First-principles data

Q: What does DFT (r2SCAN) give for ZnMg₂Ca₈ [No. 12]?
A: The K_0 is 22 GPa.

Task: estimate the DFT (r2SCAN) result for AlMn₆Si [No. 123].
Answer: K_0 126 GPa

Q: What does r2SCAN+U give for BaMnB2O5 [P21/c]?
A: The K_0 is 77 GPa.

Task: estimate the DFT (r2SCAN) result for Ti₇HfN₈ [No. 225].
Answer: K_0 291 GPa

Task: estimate the DFT (r2SCAN) result for Y3RhAg2In3 [P-62m].
Answer: K_0 86 GPa

Task: estimate the DFT (r2SCAN) result for Na2Si2O5 [P21/c].
Answer: K_0 49 GPa

Q: What does DFT (r2SCAN) give for SnTi₅N [No. 71]?
A: The K_0 is 138 GPa.

Q: What does DFT (r2SCAN) give for ScPdBa₂O₆ [No. 225]?
A: The K_0 is 150 GPa.

Task: estimate the r2SCAN+U result for Ca3CoNb2O9 [P21/c].
Answer: K_0 158 GPa

Q: What does DFT (r2SCAN) give for AgRuCa₂N [No. 123]?
A: The K_0 is 83 GPa.

Q: What does DFT (r2SCAN) give for Al₂Au₅Cu₅ [No. 12]?
A: The K_0 is 150 GPa.

Task: estimate the DFT (r2SCAN) result for Zr₃GeP [No. 63].
Answer: K_0 125 GPa

Q: What does DFT (r2SCAN) give for ZrLaSbO₆ [No. 149]?
A: The K_0 is 137 GPa.

Q: What does DFT (r2SCAN) give for Ga₃Au₄CaSr₂ [No. 115]?
A: The K_0 is 61 GPa.

Task: estimate the DFT (r2SCAN) result for Y2(SeO3)3 [P63/m].
Answer: K_0 12 GPa

Task: estimate the r2SCAN+rVV10 result for C₁₂H₁₉BiN₂O₄S [No. 7].
Answer: K_0 9 GPa

Task: estimate the DFT (r2SCAN) result for Pd₄Mg₃Y [No. 123].
Answer: K_0 99 GPa

Q: What does DFT (r2SCAN) give for AlAu₆Cu [No. 139]?
A: The K_0 is 151 GPa.

Q: What does DFT (r2SCAN) give for PtNiY₂C [No. 123]?
A: The K_0 is 129 GPa.

Task: estimate the DFT (r2SCAN) result for Sn₄In₂PdSr₂ [No. 139].
Answer: K_0 52 GPa

Q: What does DFT (r2SCAN) give for Ta2CrRh [P4/mmm]?
A: The K_0 is 246 GPa.

Q: What does DFT (r2SCAN) give for HfNb3Mo2 [P4/mmm]?
A: The K_0 is 179 GPa.

Q: What does DFT (r2SCAN) give for Al₂CuYb [No. 166]?
A: The K_0 is 84 GPa.

Task: estimate the DFT (r2SCAN) result for Pd₉Cr₂Te [No. 123].
Answer: K_0 159 GPa